First-principles data

DFT-PBEsol predicts that GeSi₃O₈ (No. 143) (-4.5% [11̄00] uniaxial strain, lateral dimensions fixed) has an electron band mass of 0.62 m_e.
r2SCAN+rVV10 gives a sheet of BiAsN2F2 an electron affinity of 3.4 eV.
DFT-r2SCAN predicts that MoNbSi₂ (No. 166) has a ΔH_f of 0.0 eV/atom.
PBE+D3 gives CuO (P42/mmc) (-0.8% biaxial strain in the (001) plane) a N(E) within ~0.2 eV of E_F of 0.557 states/eV per atom and a Fermi velocity averaged over the Fermi surface of 2.987 10⁵ m/s.